| compound | system | theory | remark | shortest N–H bond [Å] | distance from N to its farthest bonded H neighbor [Å] | d_N-C [Å] | shortest donated H···O hydrogen-bond length [Å] | z − z(top heavy atom of the adsorbate-free surface) [Å] |
|---|---|---|---|---|---|---|---|---|
| α-quartz SiO2(0001) with a geminal silanol surface concentration of 9.7 × 10¹⁴ cm⁻² | N atom (in C4H12N, which has no bond to the surface; bonded to 2 H and 2 C; donating 2 H bonds to O) of reacted HNEt2 (turned into C4H12N (with H from the slab, with no bond to the surface)), coverage 0.70 per nm² | r2SCAN+rVV10 | other products may be lower | 1.02 | 1.15 | 1.48 | 1.36 | 2.0 |